Computed values

With DFT-PBEsol, we obtain for a bismuth substitutional on germanium (next to 3 S) in trigonal Ge₃SSeTe (P3m1, no. 156) (sublattice concentration 1/12) a lattice constant a of 3.997 Å, a lattice constant c of 10.02 Å, a mean distance from the doped site to its 3 nearest neighbours of 2.770 Å and a change in volume per atom of 2.551 %.
With DFT-PBEsol, we obtain for a free-standing 2D crystal of SnTiSe₄ a lattice constant a of 3.583 Å, a lattice constant b of 6.513 Å and a height between the outermost atoms of 3.149 Å.
With DFT-PBE, we obtain for an indium substitutional on aluminum (site 1 of 4) in monoclinic ordered Ga₀.₂Al₀.₈P (Cm, no. 8) (sublattice concentration 1/12) a lattice constant a of 6.777 Å, a lattice constant b of 3.913 Å, a lattice constant c of 16.13 Å, a mean distance from the doped site to its 4 nearest neighbours of 2.536 Å and a change in volume per atom of 1.545 %.
With DFT-PBEsol, we obtain for Cl substituting for Se in Sn3SeTe2 (P-3m1) (1 in 4) a lattice constant a of 4.392 Å, a lattice constant c of 10.61 Å, a mean distance from the doped site to its 6 nearest neighbours of 3.054 Å and a change in volume per atom of 1.097 %.